Simulation summary

We ran HSE06 on r2SCAN geometries on a Ga atom (neighbours O at 1.81, 1.81, 1.85 and 1.86 Å; nearest metal Zn at 2.86 Å; 4.75 Å from the defect) at an O vacancy (charge +1; the missing O was bonded to 1 Ga and 2 Zn; nearest metals Ga at 1.8 Å, Zn at 2.1 Å, Zn at 2.2 Å, Ga at 2.9 Å and Ga at 3.3 Å) in amorphous Ga-Zn-O with Ga:Zn = 1:1 (remark: a learned potential made the glass; this form is never the stable one in HSE06) and found that its s contribution to the local spin moment in the PAW sphere is 0.005 electrons, its p-projected spin density integrated over the atomic PAW sphere is 0.008 electrons and its d-orbital spin population in the atom's PAW sphere is 0.001 electrons.
We ran r2SCAN meta-GGA on a free-standing (001) slab, 0.64 nm thick, of TiSi2 (space group #70) (lattice parameters ordered a < b < c, thickness 3 atomic layers, top face covered with an ordered layer of adsorbed nitrogen at 5.1 atoms/nm², [100] transport at 300 K) (remark: not checked against measurements) and found that its ballistic electrical conductance per unit transverse length is 2.99 G₀/nm, its conductance per unit cross-section in the ballistic limit is 0.362 ×10¹⁵ S/m², its ratio of ballistic conductance per cross-sectional area to that of the bulk is 0.541, its ratio of electrical conductivity to that of the bulk for a common constant relaxation time is 0.318 and its G_bal/G_bal,clean along the same crystal direction is 0.589.
When the Si vacancy on Ni/Si-terminated δ-Ni2Si(001) (ideal cut, lowest-energy termination) is calculated with r2SCAN meta-GGA (remark: this method missed its lab check on pure metals' adatoms; its lowest form is Si vacancy plus Ni vacancy plus Ni adatom; a lower path may exist; a lower form of the defect may exist; may not be converged with the cell's size; this ideal face wouldn't be stable in equilibrium), the barrier height for migration crosswise to [010] is 1.26 eV and the energy of the saddle point for diffusion perpendicular to [010] with respect to the unreconstructed defect is 1.11 eV.
When the Cl-loss channel forming RuCl⁻ in DEA to gaseous RuCl2 is calculated with PBE0-D3(BJ)//ωB97X-D3(BJ) (remark: not checked against measurements), the 0 K thermochemical threshold energy is 2.67 eV.
We ran r2SCAN-D4//ωB97X-D3(BJ) on the product complex of the gas-phase silylation InCl3 + SiH4 → In(SiH3)Cl2 + HCl (singlet) (remark: not checked against measurements) and found that its relative enthalpy at 298 K (vs. separated reactants) is 21.1 kJ mol⁻¹.
We ran DFT (PBEsol) on monoclinic (P21/c) ZrO2 with Y on 6.25% of the cation sites and compensating vacancies on 1.56% of the O sites (clamped to the polar phase's (001) plane at 0% biaxial strain, in its own lowest orientation, one quasi-random Zr30Y2O63 cell) (remark: not checked against measurements) and found that its film energy relative to the polar orthorhombic phase (Pca2_1) film is -35.6 meV per formula unit.
We ran ωB97X-D3(BJ) on gaseous SbH2(OiPr)⁻ (doublet, anion of: dihydrido(isopropoxo)antimony) and found that its zero-point vibrational energy (ZPVE) is 2.950 eV.
We ran LC-ωPBE on the •Si≡O3 defect near the interface of SiO2 on Si-strained Si0.5Ge0.5(001) (3.6 Å into the amorphous SiO2 from interface 2, total charge 0, reaction: Si• + HCl → Si-Cl + H) (remark: one path at one site in one model; an end point may not be fully relaxed; not checked against measurements) and found that its energy of the initial state with respect to the neutral dangling bond plus free HCl is 0.14 eV, its ΔETS vs. DB⁰ + HCl(g) is 0.80 eV, its EFS relative to neutral DB + HCl(g) is -0.29 eV and its asymptotic reaction energy (separated reactants to separated products) is -0.37 eV.
We ran HSE06 hybrid DFT on a Ti dopant on a Ga site (TiGa) in GaSb (remark: an unsure finite-size correction; spin-orbit coupling matters here, and is left out; less sure for a partly filled d or f shell; this method missed its lab check) and found that its acceptor level (0/-) above Ev is 0.52 eV and its acceptor level (0/-) below Ec is 0.36 eV.
We ran CCSD(T)//PBE0-D3(BJ) on the gas-phase reaction WO2Br → WO2 + Br (remark: not checked against measurements) and found that its ΔHr(T = 298 K) is 389.0 kJ mol⁻¹.
When the reaction [C2H4O]H* + MoO2Cl2 → [C2H4O]MoO2Cl* + HCl at a full inhibitor layer of ethanol (bound by EtOH → C2H5O* + ½ H2; 4.2 per nm²) on bare Pt(111) (1.67 nm² cell, gas at 10 Pa) is calculated with transition-state theory on r2SCAN+rVV10 (remark: not checked against measurements; an unconfirmed saddle; the reference layer relaxed to a lower form; the separated products may be too high; with estimated vibrations), the log10 of the net turnover frequency in s⁻¹ at 250 °C, neglecting competing reactions is 1.5, the log10 of the net turnover frequency in s⁻¹ at 400 °C, neglecting competing reactions is 1.2 and the log10 of the net turnover frequency in s⁻¹ at 550 °C, neglecting competing reactions is 1.0.
When Hf0.5Zr0.5O2:Al (12.5 cat%) in the monoclinic P21/c phase with compensating V_O on 3.12% of sites (film constrained in plane to the (001) net of the polar phase, biaxially strained by +2%, own lowest-energy orientation, alloy modeled by one Hf14Zr14Al4O62 SQS) is calculated with r2SCAN+rVV10, the mean Al charge state from Bader partitioning, positive for electron loss is 2.60 e, the mean Hf charge state from Bader partitioning, positive for electron loss is 2.71 e, the mean Zr charge state from Bader partitioning, positive for electron loss is 2.67 e and the mean O charge state from Bader partitioning, positive for electron loss is -1.38 e.